Computed values

1. tetragonal Ga$_{2}$Te$_{5}$ (I4/m), point defect V$_{Te}^{0}$ (3-fold site), 28-atom cell, Te-rich growth conditions: PBEsol+D3 (remark: doubtful: it includes the strain energy of another functional's geometry) ΔE$_{f}$ 2.35 eV
2. wurtzite MgTe, point defect Se$_{Te}$, sublattice concentration 1/18: HSE06 hybrid DFT calculated widest band gap in the vicinity of the Fermi level 3.256 eV, calculated energy gap between occupied and unoccupied states 3.256 eV; vs experiment: undoped MgTe (β, wurtzite, P63mc): band gap 3.49 eV (direct)
3. InB2Sb3 (Imm2), (100) surface, 3.9 Å film: DFT (PBE) mean nearest-neighbor separation 2.333 Å, z$_{max}$ − z$_{min}$ of the slab's atomic positions 2.372 Å, smallest interatomic separation 2.234 Å
4. monoclinic Ge$_{4}$Si (C2/m): DFT (PBEsol) V/N 22.3 A^3/atom
5. hcp Au: r2SCAN+rVV10 (remark: doubtful) density of states within about 0.4 eV of the Fermi energy 0.255 states/eV per atom
6. trigonal Al$_{6}$As$_{5}$P (P31m), (10-10) surface plane, 18.1-Å-thick slab: DFT-LDA VBM depth below vacuum 5.53 eV
7. monoclinic GeSiO$_{4}$ (Cc), (010) surface plane, 13.3-Å-thick slab: HSE06@PBE calculated electronic band gap 4.53 eV
8. tetragonal YCo$_{2}$B$_{2}$ (I4/mmm), point defect Pd$_{Co}$, sublattice concentration 1/10: DFT (PBE) (remark: doubtful: it includes the strain energy of another functional's geometry) ΔE$_{sub}$ 0.78 eV
9. rhombohedral CsKBr$_{2}$ (R-3m), point defect O$_{i}^{0}$, simulation box of 28 atoms: DFT (PBE) largest displacement of a host atom 0.458 Å
10. tetragonal InTe (I4/mcm), (101) surface, 11.1 Å film: DFT (PBE) γ$_{surf}$ 0.29 J/m^2
11. monoclinic In$_{4}$AlN$_{5}$ (C2/m): PBE+D3(BJ) conduction-band effective mass 0.11 mₑ
12. AlBN2 (P3m1), (11-20) surface, 4.3 Å film: HSE06@PBE electron affinity 2.65 eV